Within r2SCAN meta-GGA, hexagonal Nb4CrS8(10-10) surface [P63/mmc] (top layer half a layer of Nb, then 2 S, 2 S, CrNb2, 2 S, 2 S, 2 Nb and 2 S) is found to have a specific surface energy of 1.15 J/m^2. Within r2SCAN with HSE06 band edges, substitutional Be on the B site in orthorhombic Ra2B5O9I [Pnn2] (4c site (0.18, 0.3, 0.5)) (remark: further charges may be stable) is found to have an acceptor ionization energy (0/−) of 1.74 eV and an acceptor level (0/−) below Ec of 3.61 eV. Within r2SCAN meta-GGA, a neutral vanadium vacancy in tetragonal Rh5NiV2 [I4/mmm] (V-rich) is found to have a defect formation energy of 2.92 eV. Within r2SCAN+rVV10 with HSE06 band edges, substitutional Mo on the As site in triclinic barium hexafluoroarsenate (Ba(AsF6)2) [P1] (1a site at (0.49, 0.54, 0.26)) is found to have an unpaired electron number in the q = +1 state of 0.00, an unpaired electron number in the q = 0 state of 1 and an unpaired electron number in the q = -1 state of 2. A chemically disordered alloy of SnSSe (90% Se) [Pnma] was studied in HSE06 hybrid DFT, where its energy gap to the conduction band edge at the Γ point equals 1.29 eV, its energy gap Eg from the VBM to the CB valley at k ≈ (0, 0.49, 0.12) equals 1.36 eV and its energy gap Eg from the VBM to the CB valley at k ≈ (0, 0, 0.16) equals 1.42 eV. Within HSE06 hybrid DFT, the (11-20) surface of Sn3(PO4)F3 [R3] (ending in F over Sn, from the bulk band edges) is found to have a CBM depth below vacuum of 1.99 eV. Substitutional Pm on the Bi site in tetradymite-type Bi2TeSe2 (in the growth limit that most favours this defect) was studied in r2SCAN+rVV10 with HSE06 band edges, where its charge-state 0 formation energy (EF at the VB maximum) equals 0.59 eV. Within r2SCAN with HSE06 band edges, substitutional Eu on the Cd site in chalcopyrite cadmium silicon arsenide is found to have an unpaired electron number in the q = +1 state of 6 and an unpaired electron number in the q = 0 state of 7. A chemically disordered alloy of Mg(Ta0.357Bi0.643)2O6 [P42/mnm] was studied in HSE06 hybrid DFT, where its calculated electronic band gap equals 1.96 eV. Ag at infinite dilution in pyrochlore yttrium iridate was studied in r2SCAN meta-GGA (remark: it replaces Y; with a chemical potential of -8.17 eV for the replaced atom), where its solution energy relative to the elemental solute equals 0.38 eV. Vanadium on the Cu site in orthorhombic VCu2RbS4 [Ama2] (4b position, fractional coordinates 0.25, 0.4, 0.25) was studied in HSE06 hybrid DFT, where its donor level (+/0) above Ev equals 0.91 eV, its donor ionization energy (+/0) equals 1.24 eV, its acceptor ionization energy (0/−) equals 1.33 eV, its acceptor level (0/−) below Ec equals 0.82 eV, its double acceptor level (−/2−) above Ev equals 1.75 eV and its double acceptor level (−/2−) below Ec equals 0.40 eV. Within r2SCAN with HSE06 band edges, substitutional Cl on the O site in monoclinic Bi14O36Se5 [C2] (4c site (0.23, 0.22, 0.31)) (remark: further charges may be stable) is found to have a transition level (+/−) above Ev of 1.76 eV and a transition level (+/−) below Ec of 2.10 eV.